HSE06 gives Fe substituting for Ni (site 2 of 3) in Hf2PdNi3Al2 (space group P-4m2) (1 in 12) a substitutional energy of 1.36 eV.
HSE06 gives the point defect Ca_{La} in CuLaO3 (space group Ama2) (1 in 8) a substitutional energy of 4.21 eV.
PBEsol gives the point defect Sn_{Al} (next to 1 C and 3 N) in Al8C3N4 (space group R-3m) (1 in 24) (remark: doubtful) a substitutional energy of 2.67 eV.
SevenNet-l3i5 (machine-learned potential) predicts that the point defect Sn_{Sc} (site 2 of 4) in O9Sc4Sr3 (space group R3) (1 in 8) has a substitutional energy of 5.84 eV.
r²SCAN gives the point defect Ge_{Sn} in AgAu7Sb2Sn2 (space group C2/m) (1 in 8) a substitutional energy of 0.37 eV.
rVV10 gives the point defect Y_{Ta} (site 2 of 2) in 4Hb-Se2Ta (1 in 12) a substitutional energy of -0.98 eV.
HSE06 predicts that the point defect S_{N} (next to 4 Al) in Al3N5Sc2 (space group Imm2) (1 in 25) (remark: doubtful: it includes the strain energy of another functional's geometry) has a substitutional energy of 1.89 eV.
AM05 predicts that the point defect As_{P} (3-fold site) in BaP3 (space group C2/m) (1 in 24) (remark: doubtful: it includes the strain energy of another functional's geometry) has a substitutional energy of 0.35 eV.